A neutral missing Sb atom in yttrium gold antimonide Y₅Au₂Sb (space group I4/mcm, tetragonal) (32-atom supercell, referenced to the pure elements) was studied in DFT (LDA) (remark: doubtful: it includes the strain energy of another functional's geometry), where its formation enthalpy equals 4.0 eV.
Within DFT-r2SCAN, the scandium bismuth telluride Sc₂BiTe (space group R-3m, rhombohedral) is found to have a volume per atom of 26 Å3/atom.
Within rVV10, S substituting for Se (next to 3 Y) in lanthanum yttrium selenide La₃Y₂Se₆ (space group C2/m, monoclinic) (site fraction 1/18) (remark: doubtful: it relaxed to a cell whose proportions differ from the given one's by over 8%) is found to have a substitutional energy of -0.6 eV.
intermetallic Cr₃Au₅ (space group Cmmm, orthorhombic) was studied in MS0 (remark: not the ground state), where its average DOS within approximately ±0.4 eV of the Fermi level equals 0.622 states/eV per atom, its spin polarization ratio near the Fermi energy equals 44.93 % and its largest atomic spin magnetic moment equals 3.839 μB.